Calculated properties

We ran MS0 on PdMgF4 (Cmmm) (remark: doubtful: it includes the strain energy of another functional's geometry) and found that its energy of formation is -2.26 eV per atom. When a Pb atom occupying a Sb lattice site (4-fold site) in Pd2BaSb2 (P4/nmm) (1 in 12) is calculated with r2SCAN+SOC, the density of states within about 0.4 eV of the Fermi level is 0.503 states/eV per atom.